HfZr2TiN4 [C2/m] was studied in PET-MAD-S 1.6 (machine-learned potential), where its lowest ω_opt(Γ) (< 0 if imaginary) equals 131.3 1/cm. A neutral niobium-on-palladium antisite (Nb_Pd) in NbFe2Pd [No. 123] (32-atom cell) was studied in r²SCAN, where its average DOS within approximately ±0.4 eV of the Fermi level equals 0.676 states/eV per atom, its spin polarisation in the vicinity of the Fermi level equals -57.80 %, its total spin magnetic moment of the cell equals 26.1 μ_B and its maximum site-projected spin moment equals 2.430 μ_B. A (11-20)-oriented surface of Nb2CN [No. 194] (7.8 Å film) was studied in PBEsol, where its surface formation energy equals 2.75 J/m². Within PBEsol, a (100)-oriented surface of Ca2Pd2Cu [No. 43] (7.2 Å film) is found to have a WF of 3.40 eV. Within r²SCAN, the (010) surface of Li2TiO3 [C2/c] (8.6 Å film) is found to have a theoretical VBM–CBM gap of 2.58 eV. Within SOGGA, a (11-20)-oriented surface of IrCo2Pt [No. 166] (6.6 Å film) is found to have an average DOS within approximately ±0.2 eV of the Fermi level of 1.427 states/eV per atom, a spin polarisation in the vicinity of the Fermi level of -32.92 % and a maximum site-projected spin moment of 1.949 μ_B. A (11-20)-oriented surface of Pb3Sn2STe4 [No. 160] (8.9 Å film) was studied in r²SCAN, where its ionization potential equals 4.78 eV. Within HSE06, a (010)-oriented surface of YHOSe [No. 11] (11.8 Å film) is found to have an electron affinity χ of 2.04 eV. Within r²SCAN, a neutral barium vacancy (V_Ba) (6-fold site) in Ba3SrTa2O9 [No. 176] (30-atom cell) (remark: doubtful) is found to have a total spin magnetic moment of the cell of 1.996 μ_B. Within r2SCAN+rVV10, the (110) surface of Ni3Ga2Al [P4/mmm] (6.1 Å film) is found to have an average DOS within approximately ±0.2 eV of the Fermi level of 0.591 states/eV per atom. Within LDA, a neutral Bi vacancy in SrBiAs [Cmcm] (30-atom cell, from the pure elements) (remark: doubtful: it includes the strain energy of another functional's geometry) is found to have an E_form of 0.97 eV. A neutral O vacancy in Ba6In2O [P21/c] (36-atom cell, from the pure elements) was studied in r²SCAN, where its E_form equals 5.47 eV.